Simulation summary

compound  symmetry  system  functional  remark  result
InIrLi2  F-43m  r2SCAN structure  LAK  -  specific Sharvin conductance, (001) plane 0.663 ×10¹⁵ S/m²; specific Sharvin conductance, (110) plane 0.641 ×10¹⁵ S/m²; specific Sharvin conductance, (111) plane 0.636 ×10¹⁵ S/m²
a 5-atom Cu cluster on monolayer 1T-SnS2  -  lowest heaped or upright form  r²SCAN+rVV10  -  min. d(Cu–Cu), intracluster 2.32 angstrom; shortest interatomic distance to S in the surface 2.23 angstrom; Σq_Bader over the cluster atoms 1.58 e; net spin magnetization of the cluster by Hirshfeld partitioning 0.0 Bohr magnetons; energy to detach the cluster from the support with its shape held frozen (positive if bound) 6.95 eV
reaction TiCpCl3(g) + 3 AlH3(N(CH3)3)(g) → TiAl(s) + AlCp(g) + AlCl3(g) + 3 N(CH3)3(g) + 9/2 H2(g)  -  -  CCSD(T) with measured sublimation enthalpies and rev-vdW-DF2's formation energy of the solid  -  ΔH_298K for the reaction 1.70 eV
methylated amorphous SiO2 with 2.8 Si-CH3/nm² and 1.4 OH/nm² (model of SiOCH)  -  reaction O-H* + AlHMe2 → O-AlMe2* + H2 (AlHMe2 = hydridodimethylaluminium), 1.45 nm² cell  ωB97M-V//r²SCAN+rVV10  not checked against measurements; one patch of a glass that a learned potential made; the slab may have a lower form  ΔE_rxn (separated reactants → adsorbed products) -1.97 eV; E(separated products) − E(separated reactants) -1.87 eV; energy of desorption of the volatile product 0.10 eV
an isolated pair of neutral Ag and Cs atoms  -  lowest electronic state found, relative to the separate atoms  scalar-relativistic Hartree-Fock  not checked against measurements  pair interaction energy at an interatomic distance of 1.4 Å 53.90 eV; pair interaction energy at an interatomic distance of 1.5 Å 36.66 eV; pair interaction energy at an interatomic distance of 1.6 Å 25.24 eV; pair interaction energy at an interatomic distance of 1.8 Å 12.38 eV; pair interaction energy at an interatomic distance of 2 Å 6.357 eV; pair interaction energy at an interatomic distance of 2.2 Å 3.382 eV
gas-phase reaction P(NEt2)3 + NH3 → P(NH2)(NEt2)2 + HNEt2  -  -  ωB97M-V//PBE0-D3(BJ)  not checked against measurements  heat of reaction at 298 K (ΔH, negative if exothermic) 8.6 kJ mol⁻¹; ΔGr at 298 K and 1 bar -4 kJ mol⁻¹; ΔGr at 500 K and 1 bar -14 kJ mol⁻¹; ΔGr at 700 K and 1 bar -24 kJ mol⁻¹
Ti(CH2)(CH3) adsorbed on Al-terminated Al3Ti(110)  -  -  rev-vdW-DF2  -  net atoms-in-molecules (AIM) charge of the adsorbate -1.21 e; Δφ on adsorption at 1.4 nm² per adsorbate -0.40 eV; highest unscaled harmonic adsorbate frequency ω_max 3000 cm^-1
nickel disilicide (NiSi2)  Fm-3m  antisite Ni on the Si sublattice (Ni(Si))  RPBE + defect scattering theory  not checked against measurements; the real crystal may never be dilute in its defects  residual resistivity per atomic percent in the dilute limit 11.2 μΩ cm per at.%
gaseous SnCl2(OMe2)⁻  -  doublet, in loosely held pieces, anion of: dichloro(dimethyl ether)tin  ωB97X-D3(BJ)  -  zero-point vibrational energy 2.248 eV
Ge at the (10-11)[1-210] symmetric tilt grain boundary in hcp Ru  -  one solute atom per 0.66 nm²  DFT-PBEsol  only its sign in r2SCAN was checked against measurements  change in Griffith work of interfacial separation per solute atom (Rice-Wang, negative if embrittling), solute kept at the site where cleavage finds it -1.30 eV
gaseous TaH2F  -  name: fluorodihydridotantalum  B2GP-PLYP-D3(BJ)//ωB97X-D3(BJ)  not checked against measurements; a ground state's spin is unsure  adiabatic EA 0.56 eV; VDE (anion) 0.93 eV
dissociative electron attachment to gas-phase GaF3(py) yielding F⁻ and GaF2(py)  -  py: pyridine  ωB97M-V//ωB97X-D3(BJ)  not checked against measurements  thermodynamic threshold energy at 0 K 2.30 eV
4H-silicon carbide  -  Fe-on-Si substitution (Fe(Si)), 4H polytype, charge +1, spin 3/2, on the hexagonal site of Si, about C3v symmetry, nucleus: Si with 4 C at 1.87 to 1.89 Å, 3.13 Å from the atom with the most spin, mean of 3 alike  DFT-HSE06  the ground state is unsure; the isotropic part lacks core polarization  Si-29 contact hyperfine constant -11.8 MHz; ²⁹Si anisotropic HFCC A_aniso (A∥ = A_iso + 2A_aniso) -1.26 MHz
silicon-I  -  vacancy–F defect pair (V(Si)–F(i)), charge 0, spin 1/2, about Cs symmetry, nucleus: Si with 3 Si at 2.32 to 2.33 Å, with the most spin  PBEsol on HSE06 geometries  -  spin-up minus spin-down electron count in the atom's Voronoi cell 0.400 electrons
the reaction Mo(OH)Cl4* → MoOCl4* + H* on Mo/Si-terminated tetragonal MoSi2(110)  -  -  harmonic transition-state theory on RPBE//rev-vdW-DF2  -  decadic logarithm of the forward rate coefficient in s⁻¹ at 200 °C 0.1; decadic logarithm of the forward rate coefficient in s⁻¹ at 300 °C 2.3; decadic logarithm of the forward rate coefficient in s⁻¹ at 400 °C 3.9; log10 of the site-normalized backward rate constant in s⁻¹ at unit coverages, 300 °C 1.7
fluorinated bixbyite In2O3(111), with 3.4 F per nm²  -  reaction InI2* + F* → In vacancy + InFI2(g) at a top In atom (originally bonded to 3 O and 3 F), 1.78 nm² cell  r²SCAN+rVV10  not checked against measurements; a state may be metastable  etch product desorption energy 5.64 eV
surface reaction CH2N_ads → CH2_ads + N_ads on Al3Sc(111), Al/Sc termination  -  -  optB88-vdW//rev-vdW-DF2  the same calculation in rev-vdW-DF2 missed its lab check  activation barrier relative to the adsorbed reactant 1.06 eV
lone titanium atom on a free-standing one-layer 1H-MoSe2 membrane with one missing Se atom in the top face  -  -  HSE06+rVV10 on r²SCAN+rVV10 geometries  the same calculation in r2SCAN+rVV10 missed its lab check  E_sheet + E_free atom − E_sheet+atom at the most stable site 5.16 eV; ETS − E_free atom for penetration through the sheet -1.59 eV; most favourable site energy, adatom on the perfect sheet taken as zero -3.30 eV; energy relative to an adatom on the pristine sheet at the transition state for passing through 0.26 eV
a-InGaZnO (In:Ga:Zn = 2:1:1)  -  O atom (bonded to 2 In and 1 Ga at 1.85 to 2.26 Å), defect-free, quenched sample 4  LAK on r²SCAN geometries  such values missed their lab check; a learned potential made the glass  NQCC C_Q for ¹⁷O 4.92 MHz
ordered Ga0.125Al0.875N  Cm  Ta interstitial (Ta(i)), an ordered alloy  DFT-r2SCAN  the guest may have taken a host atom's site  nearest-neighbour Ta–N distance, charge state +4 1.96 angstrom
3L-MoSe2 in the AbA-BcB-AbA configuration  -  sites lettered from the bottom, anions in capitals  rev-vdW-DF2 with spin-orbit coupling  not checked against measurements  ΔV (electrostatic potential averaged over atomic sites, layer 2 − layer 1, counted from the bottom) -40.6 mV; ΔV (electrostatic potential averaged over atomic sites, layer 3 − layer 2, counted from the bottom) 40.6 mV
amorphous InGaZnO4 (cooled at 270 K/ps)  -  O atom (bonded to 3 Ga; 3.15 Å from the defect) at interstitial H (charge +1; as a hydroxyl; nearest metals Zn at 2.3 Å, Zn at 2.4 Å, Ga at 2.5 Å, Ga at 2.8 Å and In at 3.2 Å)  LAK on r²SCAN geometries  such values missed their lab check; a learned potential made the glass  NQCC C_Q for ¹⁷O 5.65 MHz
gaseous MoCl4(NEtMe)⁻  -  triplet, anion of: tetrachloro(ethylmethylamido)molybdenum  r²SCAN-D4//ωB97X-D3(BJ)  the singlet is spin-contaminated, so the true gap is probably about twice this  singlet energy relative to the triplet (without ZPE) 0.38 eV
C  Fd-3m  interstitial Mg  DFT-r2SCAN  this charge state isn't settled  nearest-neighbour Mg–C distance, charge state -1 1.81 angstrom; nearest-neighbour Mg–C distance, charge state -2 1.80 angstrom
Cu2O(100) with 5.6 bridging OH/nm² (model of native copper oxide)  -  tricarbonyl(trimethylenemethane)ruthenium adsorbed on a full inhibitor layer of ethanol (bound by EtOH + OH* → C2H5O* + H2O; 5.6 per nm²), 1.43 nm² cell  transition-state theory on optB88-vdW//r²SCAN+rVV10  not checked against measurements; with estimated vibrations  base-10 logarithm of the rate constant for desorption of the intact molecule in s⁻¹ at 150 °C 12.7
the gas-phase dissociation SiCl(NH2)⁺ → Si(NH2) + Cl⁺  -  -  ωB97M-V//ωB97X-D3(BJ)  not checked against measurements  dissociation energy at 0 K 8.58 eV
gaseous OsS2  -  name: osmium disulfide  ωB97M-V//ωB97X-D3(BJ)  -  spin multiplicity of the ground state 3
bare W(100) slab  -  one impact of a neutral 15 eV He atom, incident along the normal, on a line that passes 1.18 Å from W at the top and 1.37 Å from W 1.5 Å below the top, slab at 0 K, depths below the host's highest atom, negative above it  r²SCAN molecular dynamics  one trajectory, not a mean  potential energy change ΔV at 264.1 fs along the trajectory 9.68 eV
Al(N(CH3)2)2F surface species on the (Al,Co)-terminated CoAl(110) facet  -  -  optB88-vdW//rev-vdW-DF2  the same calculation in rev-vdW-DF2 missed its lab check on binding energies  Gibbs free energy change on adsorption (harmonic) at 200 °C and 10 Pa -1.16 eV; Gibbs free energy change on adsorption (harmonic) at 300 °C and 10 Pa -0.84 eV; Gibbs free energy change on adsorption (harmonic) at 400 °C and 10 Pa -0.53 eV
gas-phase reaction Ca(tfac)2 → Ca(tfac) + tfac  -  tfac: trifluoroacetylacetonato  r²SCAN-D4//PBE0-D3(BJ)  not checked against measurements  bond-breaking enthalpy at 298 K 526.7 kJ mol⁻¹
atomic Cl adsorbed on Ir(111)  -  -  r²SCAN+rVV10//rev-vdW-DF2  the same calculation in rev-vdW-DF2 missed its lab check  adsorption energy E_ads (negative = bound) -3.40 eV; formation energy relative to HCl(g) and H2(g) -1.13 eV
the reaction CH3CH(CH3)NC(CH2)NC(CH3)CH3* → CH3CH(CH2)NC(CH2)NC(CH3)CH3* + H* on Ni/Si-terminated NiSi(111)  -  -  rev-vdW-DF2  not checked against measurements; the surface itself rearranges  energy of reaction with all species adsorbed separately -0.78 eV